Computed values

Crystal & Symmetry & Case & Theory & Result & lab value \\
\hline
monoclinic Ag$_{3}$Rh$_{2}$IrS$_{6}$ & No. 12 & - & r²SCAN & enthalpy of formation -0.4 eV per atom & - \\
tetragonal Co$_{2}$Ni$_{3}$ & No. 139 & - & r²SCAN & modulus of rigidity (G) 96 GPa; Young modulus 251 GPa & Co0.4Ni0.6 (alloy, Fm-3m): Young's modulus = 199.07 GPa (film, electrodeposited) \\
HgCd2Te3 & Cc & interstitial Cl & the study of a defect (r²SCAN+rVV10, against HSE06's band edges) & E$_{form}$ (mid-gap Fermi level, growth conditions favoring the defect) 1.60 eV; ΔE$_{f}$ of the interstitial (E$_{F}$ at mid-gap, μ of the pure element) -0.03 eV & - \\
monoclinic Ca$_{7}$MnSn$_{4}$Se$_{16}$ & No. 12 & - & HSEsol & enthalpy of formation -1.3 eV per atom & - \\